formula; system; theory; remark; magnitude of the imaginary frequency along the path for a fixed sheet [cm⁻¹]
one O2 molecule on free-standing monolayer h-BN with a four-atom hole (one N and its three neighbours) whose 6 rim atoms each carry one H; at the transition state for passing through; r2SCAN+rVV10; within the noise; 97